crystal & symmetry & case & method & density of states N(E) averaged over approximately EF ± 0.4 eV [states/eV per atom] \\
\hline
Y3RhPd2In2Sn & Cm, No. 8 & neutral tin-on-indium antisite, 27 atoms per supercell & r2SCAN+SOC & 0.578 \\